First-principles data

formula & space group & case & theory & remark & isotropic component of the aluminum-27 hyperfine interaction [MHz] & axial part b of the aluminum-27 hyperfine interaction (A∥ = A_iso + 2b) [MHz] \\
\hline
wurtzite AlN & P63mc & Mg on Al's site next to Zn on Al's site, charge 0, spin 1, about Cs symmetry, nucleus: Al with 4 N at 1.84 to 1.92 Å, 3.84 Å from the atom with the most spin, mean of 2 alike & PBEsol on HSE06 geometries & the isotropic part lacks core polarization & -7.72 & 0.28 \\